Computed values

CuZn2Al (space group Pmmn), (100) surface, 8.6 Å film; hybrid DFT (HSE06) (remark: doubtful: it includes the strain energy of another functional's geometry); surface formation energy 0.61 J m⁻²
CaGaAlS4 (space group C2/c), Co substituting for Ga, 1 in 6; SCAN0; theoretical highest occupied to lowest unoccupied eigenvalue gap 1.608 eV; net spin magnetic moment per cell 4 Bohr magnetons; max. atomic spin moment m_s 2.679 Bohr magnetons
Zr3IrRh2Zn3 (10-10) surface (space group P-62m, no. 189), film thickness 6.3 Å; DFT (r2SCAN); theoretical band gap 0.00 eV
Sc4ZnN3 (space group P63/mmc, no. 194); DFT-LDA; DOS near E_F (about ±0.4 eV) 0.417 states/eV per atom
NbPt2, (110)-cut slab, thickness ~10 Å, Hf replacing the outermost Nb atoms; GAM; DOS near E_F (about ±0.2 eV) 0.559 states/eV per atom
HfTaNb2S8, N_S defect (next to 2 Nb and 1 Ta) in a sheet, 1 out of 24; rMS-RPBEl (remark: doubtful); work function 5.28 eV
SrCa2Au (space group Pnma), (010) surface, 5.0 Å film; DFT (r2SCAN); avg. NN distance r_NN 3.022 Å; height difference between the highest and lowest nuclei in the film 3.634 Å; minimum nearest-neighbour distance 2.945 Å
Nb14WMn (space group P4/mmm); optB88-vdW; DOS near E_F (about ±0.4 eV) 1.227 states/eV per atom